First-principles data

Task: estimate the r2SCAN+rVV10 result for SrBa2B2S6 in C2/m (at 300 K).
Answer: κ_lat 1.1 W m⁻¹ K⁻¹, lattice thermal conductivity κ_pure of isotopically pure material 1.1 W m⁻¹ K⁻¹, lattice thermal conductivity κL for 100 nm grains 0.85 W m⁻¹ K⁻¹, lattice thermal diffusivity 0.78 mm²/s, ρc_v 1.41 MJ/(m³ K) and heat-capacity-weighted anharmonic linewidth-to-frequency ratio in percent 4.7

Q: What does r2SCAN+rVV10 and r2SCAN give for Al2Cu2Te3Se in C2?
A: The electron Fröhlich coupling constant is 0.166, the polaron binding energy for electrons is 6.2 meV, the conduction-band polaron mass is 0.19 mₑ, the Fröhlich coupling constant α for holes is 0.265, the hole polaron stabilization energy is 9.9 meV and the averaged LO-phonon energy ELO is 37 meV.

Q: What does HSE06 + SOC give for holes in SnGaBaH in P3m1?
A: The Seebeck coefficient at 900 K and a carrier concentration of 1e+18 cm⁻³ is 344 uV/K, the Seebeck coefficient at 900 K and a carrier concentration of 1e+19 cm⁻³ is 288 uV/K and the Seebeck coefficient at 900 K and a carrier concentration of 1e+20 cm⁻³ is 155 uV/K.

Task: estimate the r2SCAN+rVV10 result for Ba8Bi4OF2 in I4/mmm (remark: has imaginary modes).
Answer: most negative phonon frequency -84 cm^-1, largest phonon frequency in the Brillouin zone 362 cm^-1 and highest LO phonon frequency at Γ 281 cm^-1

Q: What does r2SCAN and HSE06 give for TiEuO3Cl in C2/m?
A: The total (electronic + ionic) dielectric constant is 23.1.

Q: What does r2SCAN + SOC give for InSbSe2 in R-3m (remark: The undoped crystal's own electrons and holes change the coefficient by 10 μV/K or more up to 10²⁰ per cm³ at 300 K, up to 10²⁰ at 600 K and up to 10²⁰ at 900 K, and the second set's often at heavier doping and lower temperature too. Those values hang on the overlap, and on giving electrons and holes the same relaxation time. r2SCAN can close a real gap. HSE06 gives these bands no gap)?
A: The intrinsic carrier density at 300 K is 3.3e+19 cm⁻³, the intrinsic carrier density at 600 K is 6.4e+19 cm⁻³ and the intrinsic carrier density at 900 K is 1.2e+20 cm⁻³.

Task: estimate the r2SCAN+rVV10 and r2SCAN result for HgMg3Se4 in P-43m.
Answer: maximum longitudinal piezoelectric stress coefficient 0.31 C/m2, longitudinal d_max 6.7 pC/N, largest shear piezoelectric strain coefficient 11.6 pC/N, absolute value of the hydrostatic piezoelectric charge coefficient 0.0 pC/N, piezoelectric voltage constant g33 maximized over crystal orientation 79.0 mV m/N and highest thickness coupling coefficient k_t² 1.4 %

Q: What does r2SCAN+rVV10 give for MnSr2As2 in Ibam?
A: The mean onsite force constant of the strontium atoms is 68 N/m, the mean onsite force constant of the manganese atoms is 111 N/m and the mean onsite force constant of the arsenic atoms is 95 N/m.

Q: What does r2SCAN+rVV10 give for Mn3Rb2Se4 in Ibam?
A: The specific heat capacity at constant volume cV (T = 298 K) is 0.330 J/g·K.

Q: What does DFT-r2SCAN give for TiSr3Ge2O9 in P-3m1?
A: The rms vibrational amplitude of strontium along a single axis at T = 0 K is 0.038 angstrom, the rms vibrational amplitude of titanium along a single axis at T = 0 K is 0.036 angstrom, the rms vibrational amplitude of germanium along a single axis at T = 0 K is 0.032 angstrom and the rms vibrational amplitude of oxygen along a single axis at T = 0 K is 0.056 angstrom.

Q: What does HSE06 + SOC give for ZnInGaTe4 in I-4?
A: The intrinsic S at 900 K is -312 uV/K.

Task: estimate the DFT-r2SCAN result for RuMg2Er2 in I4/mmm.
Answer: average Er vibrational frequency ωav 100 cm^-1, average Mg vibrational frequency ωav 179 cm^-1 and average Ru vibrational frequency ωav 140 cm^-1

Q: What does r2SCAN + SOC give for holes in Er2NiAs2 in P63/mmc (remark: The undoped crystal's own electrons and holes change the coefficient by 10 μV/K or more up to 10²¹ per cm³ at 300 K, up to 10²¹ at 600 K and up to 10²¹ at 900 K, and the second set's often at heavier doping and lower temperature too. Those values, of which some even have their sign reversed, hang on the overlap, and on giving electrons and holes the same relaxation time. r2SCAN can close a real gap. In the DFT code and without spin-orbit coupling, HSE06 gives these bands no gap)?
A: The Seebeck coefficient at 900 K and a carrier concentration of 1e+18 cm⁻³ is -25 uV/K, the Seebeck coefficient at 900 K and a carrier concentration of 1e+19 cm⁻³ is -25 uV/K, the Seebeck coefficient at 900 K and a carrier concentration of 1e+20 cm⁻³ is -23 uV/K and the Seebeck coefficient at 900 K and a carrier concentration of 1e+21 cm⁻³ is -9 uV/K.

Q: What does DFT-r2SCAN give for MoGd6O12 in R-3 (at 600 K)?
A: The ω at 50% κph accumulation is 45 cm^-1 and the ω at 90% κph accumulation is 163 cm^-1.

Q: What does r2SCAN+U give for MnAgF4 in P21/c?
A: The average Ag vibrational frequency ωav is 77 cm^-1, the average Mn vibrational frequency ωav is 292 cm^-1 and the average F vibrational frequency ωav is 276 cm^-1.

Q: What does r2SCAN and r2SCAN+rVV10 give for Au2CaF12 in C2?
A: The high-frequency dielectric constant is 2.63, the lattice contribution to the permittivity ε_latt is 1.42, the refr. index is 1.62, the optical birefringence is 0.014, the reflectivity below the band gap is 0.056 and the electronic polarizability αe is 17.6 Å³ per formula unit.

Task: estimate the DFT-HSE06 result for CuPt-ordered Ga2AsP in R3m.
Answer: high-frequency dielectric constant 9.75, refr. index 3.12, optical birefringence 0.000, reflectivity below the band gap 0.265 and electronic polarizability αe 15.3 Å³ per formula unit

Q: What does DFT-r2SCAN give for ZnLaAsO in R-3m (at 600 K)?
A: The cubic anharmonic force as a percentage of the harmonic force at classical thermal displacements is 26, the percentage contribution of four-phonon processes to the scattering of heat-carrying phonons is 12 and the coherence contribution to lattice thermal conductivity in percent is 6.

Task: estimate the DFT-r2SCAN result for SrNiSn3 in I4mm.
Answer: plasma frequency 4.3 eV, root-mean-square Fermi velocity 0.69 ×10⁶ m/s, density of states at the Fermi level for both spins 0.35 per eV per atom, electron–phonon coupling constant λ 0.33, transport EPC parameter 0.33 and phonon energy ħω where cumulative λtr(ω) reaches λtr/2 11 meV

Task: estimate the r2SCAN + SOC result for SnSe5 in C2/m (remark: The undoped crystal's own electrons and holes change the coefficient by 10 μV/K or more up to 10¹⁸ per cm³ at 600 K and up to 10¹⁹ at 900 K, and the second set's often at heavier doping and lower temperature too. Those values, of which some even have their sign reversed, hang on the gap, and on giving electrons and holes the same relaxation time. r2SCAN usually makes a gap too narrow. HSE06 gives these bands a gap of 0.76 eV).
Answer: lowest principal conductivity over scattering time at 300 K without doping 0.00010 ×10¹⁸ per Ω m s, lowest principal conductivity over scattering time at 600 K without doping 0.042 ×10¹⁸ per Ω m s and lowest principal conductivity over scattering time at 900 K without doping 0.40 ×10¹⁸ per Ω m s

Task: estimate the DFT-r2SCAN result for Ca4HoO(BO3)3 in Cm (remark: signs depend on the cell's orientation).
Answer: Pockels coefficient r62 -1.43 pm/V, Pockels coefficient r33 1.03 pm/V, Pockels coefficient r21 -1.02 pm/V, Pockels coefficient r42 -0.97 pm/V, Pockels coefficient r31 0.95 pm/V and Pockels coefficient r11 0.93 pm/V

Task: estimate the HSE06 + SOC result for free carriers (electrons) in β-Zn2BaAs2.
Answer: Seebeck coefficient at 300 K and a carrier concentration of 1e+18 cm⁻³ -353 uV/K, Seebeck coefficient at 300 K and a carrier concentration of 1e+19 cm⁻³ -168 uV/K and Seebeck coefficient at 300 K and a carrier concentration of 1e+20 cm⁻³ -48 uV/K

Q: What does r2SCAN and r2SCAN+rVV10 give for VInTe2O8 in P21/c?
A: The total (electronic + ionic) dielectric constant is 17.2.

Q: What does DFT-r2SCAN give for Ca3C3Se in P-6m2?
A: The powder d_eff is 4.45 pm/V, the largest second-harmonic generation d coefficient for all-parallel polarisations is 6.45 pm/V and the Miller coefficient is 0.060 pm/V.

Task: estimate the DFT-r2SCAN result for Mn3Sr2Sb2O2 in I4/mmm (remark: may be too low, without LO-TO splitting).
Answer: largest phonon frequency in the Brillouin zone 429 cm^-1

Q: What does HSE06 + SOC give for PdPS in Pbcn?
A: The intrinsic carrier density at 900 K is 8.3e+15 cm⁻³.

Task: estimate the r2SCAN + SOC result for free carriers (electrons) in Mo2GaLiO8 in P-1 (remark: The electrons are so heavy that they may hop rather than move in bands, which the calculation assumes).
Answer: Seebeck coefficient at 900 K and a carrier concentration of 1e+18 cm⁻³ -806 uV/K, Seebeck coefficient at 900 K and a carrier concentration of 1e+19 cm⁻³ -608 uV/K, Seebeck coefficient at 900 K and a carrier concentration of 1e+20 cm⁻³ -409 uV/K and Seebeck coefficient at 900 K and a carrier concentration of 1e+21 cm⁻³ -208 uV/K

Task: estimate the DFT-r2SCAN result for chernovite-(Y) (YAsO4) (at 600 K).
Answer: κ_lat 6.5 W m⁻¹ K⁻¹, lattice thermal conductivity κ_pure of isotopically pure material 6.5 W m⁻¹ K⁻¹, lattice thermal conductivity κL for 100 nm grains 5.1 W m⁻¹ K⁻¹, lattice thermal diffusivity 2.3 mm²/s, ρc_v 2.86 MJ/(m³ K) and heat-capacity-weighted anharmonic linewidth-to-frequency ratio in percent 2.7

Task: estimate the r2SCAN+U result for CrInTeO6 in P-31c (at 600 K).
Answer: κ_lat 8.0 W m⁻¹ K⁻¹, lattice thermal conductivity κ_pure of isotopically pure material 8.1 W m⁻¹ K⁻¹, lattice thermal conductivity κL for 100 nm grains 5.4 W m⁻¹ K⁻¹, lattice thermal diffusivity 2.4 mm²/s, ρc_v 3.30 MJ/(m³ K) and heat-capacity-weighted anharmonic linewidth-to-frequency ratio in percent 1.7

Q: What does DFT-r2SCAN give for Lu6RuO12 in R-3 (at 300 K)?
A: The cubic anharmonic force as a percentage of the harmonic force at classical thermal displacements is 16, the percentage contribution of four-phonon processes to the scattering of heat-carrying phonons is 12 and the coherence contribution to lattice thermal conductivity in percent is 13.

Task: estimate the r2SCAN+rVV10 result for CuSbTe2 in Pnma (at 300 K).
Answer: cubic anharmonic force as a percentage of the harmonic force at classical thermal displacements 23, percentage contribution of four-phonon processes to the scattering of heat-carrying phonons 14 and coherence contribution to lattice thermal conductivity in percent 7

Q: What does DFT-r2SCAN give for Si2SeS3 in Cm?
A: The hole Fröhlich polaron binding energy is 57 meV and the electron polaron binding energy (Fröhlich model) is 44 meV.